Computed values

Calculations on hexagonal SiC (4H, P6₃mc) with 1.0×10²¹ Ge atoms/cm³ occupying 2.08% of the Si positions (periodic array of neutral dopants, site beside 4 C (hexagonal), at the undoped r2SCAN lattice, site symmetry 3m, no spin-orbit coupling) with r2SCAN (remark: not checked against measurements; another form is close in energy, and other methods may prefer it) yield a v_doped/v_undoped (conduction band velocity, supercell folding corrected, at the filling level for one electron per dopant) of 1, a conduction-band spectral weight after unfolding, at the energy one electron per impurity atom would reach of 99 %, a Ge-derived fraction of the conduction band (CB) at the nominal Fermi level for one electron per impurity of 1.1 % and a wavefunction weight of the undoped conduction band on the replaced atom, at the nominal Fermi level for one electron per impurity atom of 1.5 %.
With transition-state theory on rev-vdW-DF2//r²SCAN+rVV10, we obtain for the reaction O-H* + Ti(NMe2)4 → O-Ti(NMe2)3* + HNMe2 (Ti(NMe2)4 = tetrakis(dimethylamido)titanium) at a full inhibitor layer of aniline (bound by aniline + OH* → C6H6N* + H2O; 2.7 per nm²) on a-TiO2 (4.1 OH/nm²) (1.46 nm² cell, gas at 10 Pa) (remark: not checked against measurements; one patch of a glass that a learned potential made; the top may be a constrained point on the way into the layer; with estimated vibrations) an activation energy of the reaction from the adsorbed state, from the local Arrhenius slope at 250 °C of 0.63 eV, a log10 of the first-order rate constant for reaction of the adsorbed species, in s⁻¹, at 250 °C of 2.1 and a log10 of the reaction probability per impingement at T = 250 °C of -8.0.